Calculations on SrBi$_{16}$Ni$_7$O$_{48}$ in #12 with r2SCAN+U yield a formation energy per atom of -1.10 eV per atom.
Calculations on NbSiO4 in Pmmn with HSE06 hybrid DFT yield a calculated direct gap E$_g$^dir of 2.43 eV and a calculated E$_g$ (with SOC) of 1.88 eV.
With HSE06 hybrid DFT, we obtain for DyMoO$_4$Br in #2 a calculated density of 5.33 g/cm3 and an energy relative to competing phases of -8 meV atom⁻¹.
Calculations on ordered Hf$_{0.8}$Zr$_{0.2}$N(001) in #87 with RPBE (remark: on (001), O next to Hf, H to Hf and N) yield a ΔE‡(H$_2$O* dissociation, RPBE) of 0.29 eV and a transition-state energy E$_{TS}$ for dissociative adsorption of H$_2$O with the RPBE functional of -0.11 eV.
With r2SCAN+rVV10, we obtain for ZnAl$_2$Te$_4$ in #82 an ionisation energy of a hydrogen-like donor of 56.3 meV, a donor Bohr radius of 13.2 Å and a static relative permittivity ε$_r$ screening a point charge of 9.7.
With r2SCAN+U, we obtain for MgMnF$_6$ in #148 a calculated density of 3.43 g/cm3 and an energy relative to competing phases of -85 meV atom⁻¹. In the lab, it shows a density of 3.39 g/cm³ (LiSbF6 type, X-ray density).
Calculations on Sr$_{16}$Ni$_{15}$FeO$_{48}$ in #8 with r2SCANh (remark: the magnetic order is undecided) yield a maximum atomic magnetic moment μ$_{max}$ of 1.74 Bohr magnetons and a spontaneous magnetization of 0.02 T.
With r2SCAN meta-GGA, we obtain for CaS$_2$O$_7$ in #14 a magnetization M of 0.00 μ_B/atom.
With r2SCAN meta-GGA, we obtain for interstitial Br in Y2Ir2Si in C2/c a binding energy of a single interstitial Br atom of -1.60 eV, a ΔV$_{rel}$(Br_i) of 25.6 Å^3 and a change in total magnetization of the cell upon insertion of one Br atom of 0.00 Bohr magnetons.
Calculations on Hf$_3$GaN(130) in #63 with r2SCAN meta-GGA (remark: on (130), next to Ga and Hf) yield an E$_{ads}$(dissociated H$_2$, adjacent fragments, r2SCAN) of -1.90 eV.
With r2SCAN meta-GGA, we obtain for Y$_4$In$_2$O(001) in #11 a work function of 3.65 eV.
With r2SCAN+rVV10, we obtain for TiTaC2 in R-3m a calculated density of 9.91 g/cm3, an energy relative to competing phases of 9 meV atom⁻¹, a crystal binding energy relative to isolated atoms of 8.10 eV per atom and a N(E$_F$) of 0.28 per eV per atom.